cyclo[C(CH)CHCHCHCH] adsorbed on Ir(111) by rev-vdW-DF2 -> d(C_ads–Ir_surf), shortest 2.00 Å, d_max(C-C) within the adsorbate 1.49 Å